DFT (r2SCAN) run on Ag4InZn3 (space group Immm, no. 71) finished: plasma frequency = 7.26 eV, root-mean-square Fermi velocity = 12.4 ×10⁵ m/s, product of resistivity and mean free path = 12.1 ×10⁻¹⁶ Ω m², minimum unscreened plasma frequency = 6.34 eV, ωp,max = 7.83 eV, ρ × λ (best axis) = 10.5 ×10⁻¹⁶ Ω m²
DFT (r2SCAN) run on HfSc3Zn8 (space group P3m1, no. 156) finished: plasma frequency = 3.11 eV, root-mean-square Fermi velocity = 3.19 ×10⁵ m/s, product of resistivity and mean free path = 18.0 ×10⁻¹⁶ Ω m², minimum unscreened plasma frequency = 2.89 eV, ωp,max = 3.21 eV, ρ × λ (best axis) = 17.7 ×10⁻¹⁶ Ω m²
DFT (r2SCAN) run on Cd4Li15Mg (space group P4/mmm, no. 123) finished: plasma frequency = 6.05 eV, root-mean-square Fermi velocity = 9.31 ×10⁵ m/s, product of resistivity and mean free path = 12.9 ×10⁻¹⁶ Ω m², minimum unscreened plasma frequency = 5.83 eV, ωp,max = 6.15 eV, ρ × λ (best axis) = 12.4 ×10⁻¹⁶ Ω m²
DFT (r2SCAN) run on La2NiSr (space group R3m, no. 160) finished: plasma frequency = 2.37 eV, product of resistivity and mean free path = 27.5 ×10⁻¹⁶ Ω m², minimum unscreened plasma frequency = 2.06 eV, ωp,max = 2.51 eV, ρ × λ (best axis) = 25.1 ×10⁻¹⁶ Ω m², resistivity × MFP, worst axis = 33.9 ×10⁻¹⁶ Ω m²
DFT (r2SCAN) run on YMgRh2 (space group Fm-3m) finished: plasma frequency = 5.34 eV, root-mean-square Fermi velocity = 6.52 ×10⁵ m/s, product of resistivity and mean free path = 12.0 ×10⁻¹⁶ Ω m²
DFT (r2SCAN) run on InMg5Sn3 (space group P6_3/mcm, no. 193) finished: plasma frequency = 4.82 eV, root-mean-square Fermi velocity = 7.64 ×10⁵ m/s, product of resistivity and mean free path = 17.5 ×10⁻¹⁶ Ω m², minimum unscreened plasma frequency = 4.15 eV, ωp,max = 5.94 eV, ρ × λ (best axis) = 12.5 ×10⁻¹⁶ Ω m²
DFT (r2SCAN) run on TiNbGa2 (space group Amm2) finished: plasma frequency = 3.88 eV, root-mean-square Fermi velocity = 4.03 ×10⁵ m/s, product of resistivity and mean free path = 13.7 ×10⁻¹⁶ Ω m², minimum unscreened plasma frequency = 3.70 eV, ωp,max = 4.19 eV, ρ × λ (best axis) = 12.0 ×10⁻¹⁶ Ω m²
DFT (r2SCAN) run on Ba2MgN4Re (space group P2_1/m, no. 11) finished: plasma frequency = 2.17 eV, root-mean-square Fermi velocity = 2.61 ×10⁵ m/s, product of resistivity and mean free path = 31.5 ×10⁻¹⁶ Ω m², minimum unscreened plasma frequency = 1.58 eV, ωp,max = 2.95 eV, ρ × λ (best axis) = 18.5 ×10⁻¹⁶ Ω m²